Simulation summary

silver vanadium fluoride AgV2F7 (P-1, triclinic) by DFT (r2SCAN) => D_calc 3.86 g/cm³, E_hull (compound itself excluded from the hull) 31 meV/atom, cohesion energy 4.69 eV/atom
Sr4Zn4Ge19 (I-43m), (321) surface by DFT (r2SCAN) (remark: may be polar) => surface energy γ 0.85 J/m^2
Ag47S24I (P2/m, monoclinic) by r2SCANh => D_calc 6.51 g/cm³, E_hull (compound itself excluded from the hull) 18 meV/atom
KScTeSe (R3m) by r2SCAN+rVV10 => ΔHf -1.67 eV/atom
Ba8BiZn4W3O24 (Pm-3m, cubic), (221) facet by DFT (r2SCAN) => surface energy γ 1.04 J/m^2
intermetallic TaNi2Be (P63/mmc, hexagonal), (11-22) facet, without spin polarization by DFT (PBEsol) => surface energy γ 2.91 J/m^2
La3AsTe3 (P213, cubic), (100) facet by DFT (r2SCAN) (remark: on (100), next to As and La) => dissociative adsorption barrier of gas-phase H2 (r2SCAN) 0.36 eV, dissociation barrier of adsorbed H2 (r2SCAN) 0.53 eV, r2SCAN TS energy for H2 dissociation relative to the gas-phase molecule and clean surface 0.36 eV, H2 dissociated-state energy with the fragments next to each other (r2SCAN meta-GGA) 0.25 eV
intermetallic Mn2FeAl (Pmma, orthorhombic), (001) facet by DFT (r2SCAN) => surface energy γ 1.67 J/m^2
Y2MgTe4 (R-3m) by G₀W₀@r2SCAN (with r2SCAN's spin-orbit coupling added) => calculated lowest direct G₀W₀ quasiparticle gap including SOC 2.84 eV, calculated minimum direct gap minus fundamental gap from G0W0 with spin-orbit coupling 0.77 eV
samarium nickel silicide SmNi4Si (Cmmm, orthorhombic), (221) facet, without spin polarization by DFT (r2SCAN) => surface energy γ 1.97 J/m^2
intermetallic Co16BeAl15 (Cmmm, orthorhombic) by DFT (r2SCAN) => max. atomic moment 0.58 μB, μ0M 0.00 T, magnitude of the spin polarization at the Fermi level 0.00 %
Sr2SiO4 (strontium orthosilicate) (Pnma, orthorhombic) by DFT (r2SCAN) => elastic shear modulus 39 GPa, tensile modulus 102 GPa
Bi2Po3 (C2/m) by r2SCAN+D4 => D_calc 9.23 g/cm³, E_hull (compound itself excluded from the hull) 22 meV/atom
copper tungsten telluride Cu2WTe4 (P-42c, tetragonal), neutral Cu-site vacancy, Cu-rich growth conditions by r2SCAN+rVV10 => ΔEf 0.96 eV
intermetallic Zr3Ga (Pm-3n, cubic) by DFT (r2SCAN) => D_calc 6.85 g/cm³, E_hull (compound itself excluded from the hull) 73 meV/atom, cohesion energy 5.30 eV/atom, electronic density of states at the Fermi level N(EF) 0.99 per eV per atom
Li8Ba3Ca3Si4N12 (C2/m, monoclinic) by DD-r2SCANH with spin-orbit coupling => calculated band-gap energy 3.63 eV
HfIrGa5 (P4/mmm) by DFT (r2SCAN) => elastic shear modulus 46 GPa, tensile modulus 123 GPa
ordered In0.5Ga0.5Te (R3m, rhombohedral) by hybrid DFT (HSE06) => calculated minimum direct band gap 0.94 eV, calculated band gap with SOC 0.76 eV
Cs2La4Y2Ge5Se7 (P1, triclinic), (001) facet by DFT (r2SCAN) => surface energy γ 0.21 J/m^2
Zr2N2Te (P63/mmc, hexagonal) by DFT (r2SCAN) => elastic shear modulus 66 GPa, tensile modulus 172 GPa
nickel platinum silicide NiPtSi (Pnma, orthorhombic), (110) facet, without spin polarization by DFT (r2SCAN) => work function Φ 5.00 eV
intermetallic Mg3VRh4 (Im-3m, cubic) by DFT (r2SCAN) => net magnetization 0.00 μB per atom
thallium indium aluminum sulfide Tl4In3AlS8 (P63/mmc, hexagonal) by r2SCAN+rVV10 => bulk modulus K 59 GPa
Ag2GeS3 (Cmc21), (100) surface by DFT (r2SCAN) => surface energy γ 0.17 J/m^2